Simulation summary

compound & symmetry & case & theory & remark & result \\
\hline
InGaZnO$_{4}$ (amorphous, low density, 5.53 g/cm³) & - & O atom (bonded to 2 In and 1 Ga; 3.95 Å from the defect) at an O vacancy (charge 0; the missing O was bonded to 3 In and 1 Zn; nearest metals In at 1.7 Å, Zn at 2.0 Å, In at 2.5 Å, In at 2.9 Å and In at 2.9 Å) & r²SCAN & not checked against measurements; a learned potential made the glass; with the core hole its sign may differ & initial-state oxygen 1s core-electron binding energy minus its mean value in the film without defects 0.07 eV; initial-state ΔBE(O 1s) vs. the same atom without the defect -0.20 eV \\
α-PbO$_{2}$ phase of TiO$_{2}$ with 1 strontium in place of titanium and 1 oxygen vacancy per 8 formula units & - & lowest arrangement found, stress-free, space group P1 & HSE06 on r2SCAN+rVV10 geometries & not checked against measurements; the α-PbO2-type cell is probably only metastable; the α-PbO2-type cell is partly reconstructed; the α-PbO2-type cell's phonons weren't tested & calculated band gap 4.3 eV \\
clean (110) surface of tungsten & - & reaction Mo(CO)6 → Mo(CO)5* + CO* at a full inhibitor layer of ethanethiol (bound by EtSH → C2H5S* + ½ H2; 6.1 per nm²), less one molecule per cell,, 1.48 nm² cell & rev-vdW-DF2//r2SCAN+rVV10 & not checked against measurements; the inhibitors move aside, over an unknown barrier; the top may be a constrained point on the way into the layer & ΔE‡ relative to the separated reactants 0.02 eV; transition-state energy difference between the inhibited and uninhibited surfaces (inhibited − uninhibited, each at its best site) 4.86 eV \\
W on Ta's site in amorphous Ta40W35Si25 & - & mean over sites & r²SCAN & not checked against measurements; a learned potential made the glass; only 2 sites gave a value; sites were chosen for an easy hop of the host's atom & solute–vacancy binding energy for an adjacent Ta vacancy (positive = attraction) -0.22 eV; migration energy for exchange with a neighbouring Ta vacancy 1.07 eV; ΔQ relative to Ta self-diffusion (ΔE$_{m}$ − E$_{b}$, vacancy mechanism, E$_{b}$ > 0 for attraction) 0.35 eV \\
I on Se's site in free-standing monolayer 1T-PtSe2 & - & - & r2SCAN+rVV10 & not checked against measurements & formation energy of the neutral defect relative to solid I and solid Se 1.11 eV \\
the reaction Rh(CH2CHCH2)3* → Rh(CH2CHCH2)2* + CH2CHCH2* on Rh(111) precovered with 10.2 O per nm² & - & 1.57 nm² cell & harmonic transition-state theory on rev-vdW-DF2 & this method missed its lab check on clean surfaces' barriers; the path may rise further; only an estimate, as no saddle converged; may be too fast, as any rise to the separated fragments isn't counted & lg(k$_{fwd}$/s⁻¹) at 200 °C 11.0; lg(k$_{fwd}$/s⁻¹) at 300 °C 11.3; lg(k$_{fwd}$/s⁻¹) at 400 °C 11.5 \\
reaction SiClBrI(g) + e⁻ → SiBrI⁻(g) + Cl(g) & - & - & CCSD(T)//ωB97X-D3(BJ) & not checked against measurements & 0 K thermochemical threshold energy 1.22 eV \\
4H-SiC & P6$_{3}$mc & B interstitial, 4H polytype, charge +2, spin 1/2, about C3v symmetry, nucleus: B with 3 C at 1.66 to 1.67 Å and 3 Si at 2.15 Å, part of the defect and with the most spin & HSE06 & in a test radical the isotropic part was over 25% off the all-electron value & isotropic ¹¹B hyperfine coupling constant 249 MHz; ¹¹B anisotropic hyperfine constant b (A∥ = a + 2b) 28.8 MHz \\
boron-doped amorphous silica (4 B per 15 Si, Si$_{30}$B$_{8}$O$_{72}$ supercell) & - & reaction B-O + NH3 → B-NH2 + H-O of one molecule with one B-O bond, at one 1.36 Å bond picked for a low transition state, with the attacked B bonded to 3 O, and the leaving O to 1 B and 1 Si at an angle of 141° to the bond & rev-vdW-DF2 on r2SCAN+rVV10 geometries & not checked against measurements; the glass is a bond-switching model & insertion energy of the intact molecule from the gas phase to a site beside the bond in the empty glass -0.98 eV \\
the gas-phase protolysis IrH(CO)4 + HCl → IrCl(CO)4 + H2 & - & - & ωB97X-D3(BJ) & - & reaction entropy change ΔS at 298 K and a pressure of 1 bar -22.7 J/(mol K); ZPE correction to ΔH$_{rxn}$ -10.0 kJ/mol \\
the reaction Mo(NH2)(HF)F2* → Mo(NH2)F2* + HF* on Mo/N-terminated β-Mo2N(001) & - & - & rev-vdW-DF2 & this method missed its lab check & activation energy (E$_{a}$) relative to the adsorbed reactant state 0.18 eV \\
pristine ($\bar{1}$11) facet of monoclinic-phase HfO$_{2}$ & - & ordered monolayer of the sulfonic acid C4H10O3S (R-SO3H → RSO3* + H*, R = butyl, H* on a surface anion), 2.29 molecules per nm², 1 per cell & optB88-vdW on rev-vdW-DF2 geometries & this kind of calculation missed its lab check; such changes were mostly too negative & work function shift relative to the uncoated surface, from the vacuum potential step in the absence of band bending -1.34 eV \\
Au & Fm-3m & O migration by the interstitial mechanism, path: the lowest for long-range travel & PBEsol & this method missed its lab check & pressure derivative of the migration barrier, dE_m/dP 0.0 Å3; rate of change of the diffusion barrier with equibiaxial tensile strain in the (111) plane, lowest value over orientations -37 meV/%; highest slope of migration energy vs. tensile biaxial strain in the (111) plane among hop orientations 13 meV/%; strain derivative of the migration barrier for uniaxial stress along [100] (tensile strain positive) 0 meV/% \\
N vacancy near the heterointerface of Al$_{0.25}$Ga$_{0.75}$N grown pseudomorphically on GaN(0001) & - & 3.5 Å into the Al0.25Ga0.75N from interface 1, the Ga face, (0001), of GaN against Al0.25Ga0.75N, at a site bonded to 1 Al + 3 Ga & HSE06 & one site in one model; a metastable level; this method missed its lab check; includes rebonding & defect transition level above the valence band of GaN for charge +3 → +2, without lattice relaxation after the transition 1.71 eV; Franck-Condon relaxation energy in charge state +2 after the vertical transition from +3 0.99 eV; defect transition level above the valence band of GaN for charge +2 → +3, without lattice relaxation after the transition -0.25 eV; Franck-Condon relaxation energy in charge state +3 after the vertical transition from +2 0.97 eV; mass-weighted displacement ΔQ between charge states +3 and +2 4.0 amu^½ Å \\
the gas-phase protolysis SiHCl3 + (CH3)2NNH2 → SiHCl2NHN(CH3)2 + HCl & - & - & CCSD(T)//ωB97X-D3(BJ) & the same calculation in ωB97M-V missed its lab check on activation energies & singlet TS enthalpy relative to isolated reactants (T = 298 K) 49.1 kJ/mol \\
interfacial Ge dangling bond (Si₂Ge back-bonds) at SiO$_{2}$ on unstrained Si$_{0.5}$Ge$_{0.5}$(001) & - & 0.9 Å into the Si0.5Ge0.5 from interface 1, total charge 0, reaction: Ge• + H2 → Ge-H + H & r²SCAN & one path at one site in one model; the released atom ends up bonded, not free; the same calculation in HSE06 missed its lab check & activation energy of the forward reaction 1.37 eV; reverse energy barrier 1.20 eV; reaction energy 0.17 eV \\